Computed values

We ran PBEsol on TaVCu6Zn4 (space group No. 139) (remark: doubtful) and found that its energy of mixing from TaCu3Zn2 and VCu3Zn2 in the P4/mmm structure is -1.953 meV/atom.